DFT (LDA) gives a neutral Ge-on-Si antisite defect (site 2 of 9) in ordered Ge0.1Si0.9 [Cm] (30-atom simulation cell, Si-rich chemical potentials) (remark: doubtful: it includes the strain energy of another functional's geometry) a defect formation enthalpy ΔHf of -0.1 eV.

r2SCAN+rVV10 predicts that a neutral Te vacancy defect in ordered MoSe1.5Te0.5 [P3m1] (pure-element reservoirs, 24-atom supercell) (remark: doubtful: it includes the strain energy of another functional's geometry) has a defect formation enthalpy ΔHf of 2.2 eV.